| crystal | space group | method | result |
|---|---|---|---|
| RbCu₄F₈ | C2/m, no. 12 | r2SCAN meta-GGA | nearest neighbours (Cu–F) 1.95 Å; nearest neighbours (Rb–F) 2.86 Å |
| Fe₂CoIr₃ | Cmmm, no. 65 | r2SCAN meta-GGA | nearest neighbours (Co–Ir) 2.57 Å; nearest neighbours (Fe–Ir) 2.58 Å |
| La2SbN | P4/nmm | r²SCAN+rVV10 | nearest neighbours (La–N) 2.26 Å; nearest neighbours (La–Sb) 3.39 Å |
| ReCO₄N₃H₆ | P-1, no. 2 | r²SCAN+rVV10 | nearest neighbours (N–H) 1.01 Å; nearest neighbours (C–N) 1.33 Å; nearest neighbours (Re–O) 1.73 Å |
| NaPuTeSe | R3m | r²SCAN+rVV10 | nearest neighbours (Pu–Se) 2.94 Å; nearest neighbours (Na–Se) 3.09 Å; nearest neighbours (Pu–Te) 3.13 Å |
| C₁₂H₁₈Cl₄N₄Zn | P-1, no. 2 | r²SCAN+rVV10 | nearest neighbours (N–H) 1.01 Å; nearest neighbours (H–C) 1.08 Å; nearest neighbours (N–C) 1.34 Å; nearest neighbours (H–Cl) 2.12 Å; nearest neighbours (Zn–Cl) 2.25 Å |
| Sr₂Au₄SnSb₃ | P-4m2, no. 115 | r²SCAN+rVV10 | nearest neighbours (Au–Sb) 2.65 Å; nearest neighbours (Au–Sn) 2.82 Å; nearest neighbours (Sr–Sb) 3.54 Å |
| SrAg₉Zn₃ | C2/m, no. 12 | r2SCAN meta-GGA | nearest neighbours (Ag–Zn) 2.63 Å; nearest neighbours (Zn–Zn) 2.63 Å; nearest neighbours (Ag–Ag) 2.81 Å; nearest neighbours (Sr–Ag) 3.35 Å |